Task: estimate the PBE+D3(BJ) result for monoclinic ordered SnS1.25Te0.5Se0.25 (Pm, No. 6).
Answer: N(E) within ~0.4 eV of E_F 0.202 states/eV per atom and mixing enthalpy with respect to Pm Sn4S5Se3 and Pm Sn4S5Te3 4.926 meV/atom

Task: estimate the PBEsol result for neutral C in an interstitial position (C_i) in monoclinic Ta5NbN6 (Pm, No. 6) (cell size N_atoms = 24).
Answer: N(E) within ~0.4 eV of E_F 0.154 states/eV per atom

Q: What does PBE+D3(BJ) give for a neutral Ti monovacancy (VTi) in trigonal TiPt2S2Se4 (P3m1, No. 156) (cell size N_atoms = 36)?
A: The N(E) within ~0.4 eV of E_F is 0.290 states/eV per atom.

Q: What does LDA give for O substituting for N (next to 2 Nb and 4 Ta) in TaNb3CN3 (Pmm2) (16.7% O)?
A: The N(E) within ~0.4 eV of E_F is 0.249 states/eV per atom.